DFT-PBEsol run on hydroxylated (101) face of α-cristobalite SiO2 with 4.9 OH nm⁻² present as single silanols, band of the Hf-O stretch of O bonded to C and Hf (mixed with the O-C stretch of CH3 bonded to O; 2 modes per cell) at the reacting site before the step O-Hf(OMe)3* → O-HfH(OMe)2* + H2C=O (earlier: Hf(OMe)4 monomer binds at O-H and loses OMe as MeOH), 1.6 nm² surface cell (remark: not checked against measurements; less sure, as it couples to atoms that were held; rough, from few k-points) finished: IR band intensity per simulation cell (sum over both field directions parallel to the surface) = 84 km/mol